First-principles data

[r2SCAN] Nb4Au (space group Fmmm): formation energy = -0.1 eV per atom
[PBEsol+U+V (U and V by linear response)] NaMnCl4 (space group R-3), element: Mn: band gap calculated with PBEsol+U+V = 0.96 eV
[r2SCAN+rVV10] Mn4P2Se (space group I-4m2): max. atomic moment = 4.15 Bohr magnetons, magnetic polarization J = 0.00 T, FM stabilisation energy against the most favourable competing order = -237 meV per magnetic atom
[r2SCAN] PaAuSi (space group I41md): ρ = 12.23 g/cm3, atomization energy per atom = 5.35 eV per atom, DOS at the Fermi level = 0.418 per eV per atom
[r2SCAN+rVV10] La2ThGeSe3 (space group Cc): formation energy = -1.9 eV per atom
[r2SCAN] BaIr2B2 (space group I4/mmm): calculated VBM–CBM gap = 0.0 eV
[r2SCAN+U] MnBrCl (space group Pna21): mean atomic volume = 25 Å³ per atom
[r2SCAN+rVV10] CdI2-type MgI2 (space group P-3m1): ρ = 4.49 g/cm3, E_compound − E_competing phases = -654 meV/atom, atomization energy per atom = 2.80 eV per atom [measured: density 4.43 g/cm³ (observed density), cohesive energy 180 kcal/mol]